r²SCAN run on Nb2SrBa2O8 (R-3m, No. 166) (remark: doubtful: the cell and its end members may not have kept one structure) finished: energy of mixing from Ba3Nb2O8 and Sr3Nb2O8 in the R-3m structure = 16.71 meV/atom